DFT results

Q: What does r2SCAN+rVV10 give for BN(110) (zinc blende structure) covered by Au(111)?
A: The equilibrium interface separation d_eq is 2.87 Å.

Task: estimate the r2SCAN+rVV10 result for Zr-terminated CaZrO3(010) (orthorhombic perovskite structure) covered by Cu3Au(111).
Answer: equilibrium interface separation d_eq 2.15 Å

Q: What does r2SCAN+rVV10 give for HfGeO4(001) (scheelite structure) covered by Pt(111)?
A: The equilibrium interface separation d_eq is 2.02 Å.

Task: estimate the r2SCAN+rVV10 result for BeO(10−10) (wurtzite structure) covered by Ag(111).
Answer: equilibrium interface separation d_eq 2.64 Å

Q: What does r2SCAN+rVV10 give for Pd(111) on Ti2N(111) (anti-rutile structure)?
A: The equilibrium interface separation d_eq is 2.05 Å.

Q: What does r2SCAN+rVV10 give for LaScO3(100) (orthorhombic perovskite structure) covered by Mg(0001)?
A: The equilibrium interface separation d_eq is 1.65 Å.

Task: estimate the r2SCAN+rVV10 result for Rh(001) on ZnO(10−10) (wurtzite structure).
Answer: equilibrium interface separation d_eq 1.98 Å

Task: estimate the r2SCAN+rVV10 result for Ir(111) on HfO2(101) (tetragonal zirconia structure).
Answer: equilibrium interface separation d_eq 2.06 Å

Q: What does r2SCAN+rVV10 give for Si3N4(10−10) (β-silicon nitride structure) covered by Tl(0001)?
A: The equilibrium interface separation d_eq is 2.15 Å.

Task: estimate the r2SCAN+rVV10 result for ThO2(111) (fluorite structure) covered by Sr(111).
Answer: equilibrium interface separation d_eq 2.47 Å

Task: estimate the r2SCAN+rVV10 result for TiAl-terminated Ti3AlC(001) (antiperovskite structure) covered by Pb(111).
Answer: equilibrium interface separation d_eq 2.33 Å

Q: What does r2SCAN+rVV10 give for Nb(110) on GaN(10−10) (wurtzite structure)?
A: The equilibrium interface separation d_eq is 2.08 Å.